According to WC, ordered Cs2PbCl2I1.5Br0.5 (Amm2, #38) (remark: doubtful: it includes the strain energy of another functional's geometry) has an E_mix (ref. Cs2PbCl2Br2 and Cs2PbCl2I2, both I4/mmm) of 1.309 meV per atom.